Ga2TeSe in P-6m2, -0.8% uniaxial strain parallel to [1-100] / PBEsol+D3(BJ) / strain energy per atom: 0.460 meV atom⁻¹ / stress along the uniaxial loading direction (positive for tension): -0.638 GPa
Ba2TiSnO6 in P4/mmm, +2% biaxial strain parallel to (001) / rigid-ion Morse (force field) / strain energy per atom: 8.004 meV atom⁻¹ / average in-plane stress (σxx + σyy)/2 (tensile > 0): 4.618 GPa
Pb3ZrTi2O9 in Cmm2, +3.6% uniaxial strain along [010], other dimensions held / PBE / strain energy per atom: 11.46 meV atom⁻¹ / stress along the uniaxial loading direction (positive for tension): 7.069 GPa
SrSi2 in P4132, (111) plane strained biaxially by -4.5%, remaining dimensions unchanged / r2SCAN / strain energy per atom: 54.32 meV atom⁻¹ / average in-plane stress (σxx + σyy)/2 (tensile > 0): -9.149 GPa